Calculated properties

[r²SCAN] Ti3PtC2 (P63/mmc): density ρ = 8.27 g/cc, ΔE vs. competing phases = 36 meV per atom, atomization energy per atom = 6.79 eV/atom, DOS(E_F) = 0.58 per eV per atom
[r²SCAN+rVV10] As2HRb2Ti2 (I4/mmm, no. 139): density ρ = 4.50 g/cc, atomization energy per atom = 3.56 eV/atom, DOS(E_F) = 0.35 per eV per atom
[r²SCAN] LiO3Sb (Pnna, no. 52): density ρ = 5.40 g/cc, ΔE vs. competing phases = -51 meV per atom, atomization energy per atom = 4.35 eV/atom
[r²SCAN] barium copper scandium oxide Ba2CuScO4 (P4/mmm, no. 123): density ρ = 5.47 g/cc, ΔE vs. competing phases = -41 meV per atom, atomization energy per atom = 5.72 eV/atom
[r²SCAN] Lu3Ni7B2 (P63/mmc): density ρ = 10.54 g/cc, ΔE vs. competing phases = -29 meV per atom, atomization energy per atom = 5.37 eV/atom, DOS(E_F) = 0.45 per eV per atom
[LDA] actinium telluride AcTe (Pm-3m, no. 221): density ρ = 9.40 g/cc, DOS(E_F) = 0.99 per eV per atom
[r²SCAN+rVV10] RuAsSe (P21/c): density ρ = 8.07 g/cc, ΔE vs. competing phases = 36 meV per atom, atomization energy per atom = 4.65 eV/atom; vs experiment: density 8.11 g/cm³ (arsenopyrite type, 298 K, X-ray density)
[r²SCAN] BaSi2O2N2 (Cmc21): density ρ = 4.53 g/cc, ΔE vs. competing phases = -5 meV per atom, atomization energy per atom = 6.09 eV/atom
[r²SCAN] lanthanum nickel indium hydride La3Ni3In3H (P3, no. 143), no spin: density ρ = 7.62 g/cc, atomization energy per atom = 4.03 eV/atom, DOS(E_F) = 0.819 per eV per atom
[r²SCAN] molybdenum technetium carbide Mo3TcC4 (P-6m2, no. 187): density ρ = 8.84 g/cc, ΔE vs. competing phases = 8 meV per atom, atomization energy per atom = 6.82 eV/atom, DOS(E_F) = 0.22 per eV per atom
[r²SCAN] B9C2N7Rb2 (Amm2, no. 38): density ρ = 2.24 g/cc, ΔE vs. competing phases = -62 meV per atom, atomization energy per atom = 6.35 eV/atom
[r²SCAN+rVV10] CsAs4O6I (P6/mmm): density ρ = 4.65 g/cc, ΔE vs. competing phases = -40 meV per atom, atomization energy per atom = 4.05 eV/atom
[r²SCAN] intermetallic LaRhBi (Pnma, no. 62): density ρ = 10.09 g/cc, ΔE vs. competing phases = 36 meV per atom, atomization energy per atom = 4.75 eV/atom, DOS(E_F) = 0.88 per eV per atom
[BEEF-vdW] intermetallic HfCoGa5 (P4/mmm, no. 123): density ρ = 8.46 g/cc, DOS(E_F) = 0.36 per eV per atom
[r²SCAN] lead thulium sulfide PbTm2S4 (Pnma, no. 62): density ρ = 6.71 g/cc, ΔE vs. competing phases = -8 meV per atom
[r²SCAN] BeWN2 (P63/mmc): density ρ = 10.98 g/cc, atomization energy per atom = 6.06 eV/atom
[r²SCAN+rVV10] marcasite FeTe2 (Pnnm): density ρ = 8.23 g/cc, ΔE vs. competing phases = -35 meV per atom, atomization energy per atom = 3.41 eV/atom; vs experiment: density 8.057 g/cm³ (frohbergite, calculated from X-ray cell), cohesive energy 3.02 eV per atom (atomization enthalpy at 298 K, from formation enthalpy)
[r²SCAN+rVV10] K2AgYBr6 (P21/c): density ρ = 4.02 g/cc, ΔE vs. competing phases = 17 meV per atom, atomization energy per atom = 3.58 eV/atom
[r²SCAN] BaBr2O6 (Fdd2, no. 43): density ρ = 4.00 g/cc, ΔE vs. competing phases = 131 meV per atom, atomization energy per atom = 3.15 eV/atom
[r²SCAN+rVV10] PdWS2 (P63mc): density ρ = 9.28 g/cc, ΔE vs. competing phases = 194 meV per atom, atomization energy per atom = 5.25 eV/atom
[r²SCAN] F4LaO2Ta (P6_3/m, no. 176): density ρ = 6.13 g/cc, atomization energy per atom = 6.47 eV/atom
[r²SCAN] cadmium platinum oxide CdPt3O6 (Cmmm, no. 65): density ρ = 11.23 g/cc, ΔE vs. competing phases = -60 meV per atom, atomization energy per atom = 4.35 eV/atom
[PBE] MgPt8Ag (Pm): density ρ = 17.84 g/cc, ΔE vs. competing phases = 46 meV per atom, atomization energy per atom = 5.06 eV/atom, DOS(E_F) = 1.07 per eV per atom
[r²SCAN] tetragonal OSZr (P4/nmm, no. 129): density ρ = 5.60 g/cc, ΔE vs. competing phases = 29 meV per atom, atomization energy per atom = 6.60 eV/atom; vs experiment: OSZr (phase not stated): density 4.87 g/cm³
[r²SCAN] LiBr·H2O (Amm2): density ρ = 2.33 g/cc, atomization energy per atom = 3.38 eV/atom; vs experiment: LiBr(H2O) (phase not stated): density 2.51 g/cm³
[PBE] Li2Zn (I4/mmm): density ρ = 2.74 g/cc, ΔE vs. competing phases = 27 meV per atom, atomization energy per atom = 1.56 eV/atom, DOS(E_F) = 0.42 per eV per atom
[r²SCAN+rVV10] cesium sulfide Cs6S11 (P1, no. 1): density ρ = 3.37 g/cc, ΔE vs. competing phases = 38 meV per atom, atomization energy per atom = 3.15 eV/atom
[r²SCAN] delta-H2Y (Fm-3m, no. 225): density ρ = 4.29 g/cc, atomization energy per atom = 3.73 eV/atom, DOS(E_F) = 0.217 per eV per atom; vs experiment: density 4.41 g/cm³
[r²SCAN] CoNiGe2 (Pmn21): density ρ = 8.36 g/cc, ΔE vs. competing phases = 6 meV per atom, atomization energy per atom = 4.46 eV/atom, DOS(E_F) = 0.25 per eV per atom
[PBE] fcc La (Fm-3m): density ρ = 6.26 g/cc, atomization energy per atom = 4.23 eV/atom, DOS(E_F) = 2.15 per eV per atom; vs experiment: density 6.19 g/cm³ (β, fcc); La (hexagonal, P63/mmc): cohesive energy 4.47 eV per atom
[r²SCAN] molybdenum technetium carbide Mo2TcC3 (P-62m, no. 189): density ρ = 8.89 g/cc, ΔE vs. competing phases = 22 meV per atom, atomization energy per atom = 6.83 eV/atom, DOS(E_F) = 0.29 per eV per atom
[r²SCAN+rVV10] ilmenite-type NaNbO3: density ρ = 4.32 g/cc, ΔE vs. competing phases = 9 meV per atom, atomization energy per atom = 6.06 eV/atom; vs experiment: NaNbO3 (lueshite, Pbcm): density 4.44 g/cm³